DFT results

H/Si(110) surface, H-covered everywhere but the reaction site, reaction Si2H6(g) → SiH3* + SiH3* (dissociative adsorption) at two top atoms that face each other across a trough (bare Si and bare Si), cell cross-section 1.25 nm² parallel to the surface by HSE06-D3(BJ)//r2SCAN+rVV10 (remark: r2SCAN+rVV10 missed its lab check on barriers; a barrierless path may exist) → activation barrier (from the adsorbed state) 0.46 eV, transition-state energy (relative to the separated reactants) 0.02 eV, reverse barrier 2.65 eV, overall barrier (largest rise from any state to a later one) 0.46 eV